Computed values

PBEsol gives ordered In0.5Al0.5P in P-4m2 (-3.6% strain applied along the [100] axis) a volume of 22.4 Å³/atom.